Calculated properties

r2SCAN, against HSE06's band edges run on Li5NbO5 [C2/m], N on O's site finished: classical carrier capture barrier ΔE_b = 0.29 eV, acceptor-related photoluminescence band maximum ħω_max = 1.29 eV